{"formula": "tetragonal Ge1 S4 Si1", "sg": "I-4", "xc": "DSH", "computed smallest direct gap [eV]": 4.542}
{"formula": "ScInN2", "sg": "Pmmn", "xc": "rev-vdW-DF2", "electron effective mass [m_e]": 0.86}
{"formula": "hexagonal Pd3 Si2 Zr1", "sg": "P6/mmm", "xc": "PET-OMat-S (machine-learned potential)", "lowest optical phonon at the zone centre (negative if imaginary) [cm⁻¹]": -44.93}
{"formula": "monoclinic Se2 Te2 W1 Zr1", "sg": "P2/m", "xc": "vdW-DF3-opt2", "formation energy [eV/atom]": -0.6}
{"formula": "RbLaO2", "sg": "R-3m", "xc": "PBEsol", "bulk modulus [GPa]": 72}
{"formula": "gamma′-trinickel aluminide", "case": "under uniaxial strain of -1% in the [001] direction", "xc": "LDA+SOC", "computed band gap [eV]": 0.0, "lab value": "unstrained Ni3Al (Cu3Au type, Pm-3m): band gap = 0 eV (a metal, no gap)"}
{"formula": "monoclinic Al2 As2 In1 P1", "sg": "Pm", "xc": "SevenNet-0+D3(BJ) (machine-learned potential)", "volume [Å³/atom]": 24}
{"formula": "monoclinic In1 Li2 Se4 Y1", "sg": "P2/m", "xc": "PBEsol", "electron effective mass [m_e]": 0.43}
{"formula": "tetragonal Al1 Ga2 In1 P4", "sg": "P-4m2", "xc": "PBEsol", "volume [Å³/atom]": 21}
{"formula": "monoclinic Hf2 N6 Ti3 Zr1", "sg": "C2/m", "case": "P = 9 GPa", "xc": "r²SCAN", "lowest optical phonon at the zone centre (negative if imaginary) [cm⁻¹]": 95.56}
{"formula": "orthorhombic Hf2 N2 Te1", "sg": "Immm", "xc": "GLLB-SC", "remark": "doubtful", "electron effective mass [m_e]": 0.45}
{"formula": "orthorhombic Bi2 Cs1 F7", "sg": "Cmmm", "xc": "r²SCAN", "lattice constant a [Å]": 7.285, "lattice constant b [Å]": 11.88, "lattice constant c [Å]": 4.541, "density [g/cm³]": 5.780, "mean distance to the nearest neighbour [Å]": 2.393, "shortest distance from Bi to its first shell of neighbours [Å]": 2.282}